With HSE06, we obtain for Nb on Mo's site beside C on S's site in free-standing monolayer 2H-MoS2 (remark: such sites, shapes and spins missed their lab check) a μ_spin, net, at charge +1 of 0.0 μB, a distance from Nb to the nearest C atom, charge state q = +1 of 2.17 Å, a Bader partial charge on the Nb atom, cell charge +1 of 1.78 e, a distance from C to the nearest Mo atom, charge state q = +1 of 1.95 Å, a Bader partial charge on the C atom, cell charge +1 of -0.94 e and a μ_spin, net, at charge 0 of 1 μB.

Calculations on the reaction O-H* + (O)2WF4* → (O)3WF3* + HF (later ligand exchange; following O-H* + WF6 → O-WF5* + HF and then O-H* + O-WF5* → (O)2WF4* + HF; the grafted W is bonded to two O and one OH of the surface) on hydroxylated α-Al2O3(0001) slab carrying 15.3 bridging OH groups per square nanometre (1.37 nm² cell) with HSE06-D3(BJ)//r2SCAN+rVV10 yield a calculated thin-slab Eg including surface states prior to reaction of 4.32 eV, an E_HOMO (slab, vs. vacuum, before reaction) of -7.56 eV, a vacuum-referenced LUMO level of the slab prior to the reaction of -3.24 eV, a calculated thin-slab band gap including surface states after the reaction and removal of any gaseous product of 4.55 eV, an E_HOMO − E_vac of the slab after the reaction step with any gaseous product removed of -7.61 eV and a post-reaction slab LUMO (vs. vacuum, any volatile product removed) of -3.06 eV.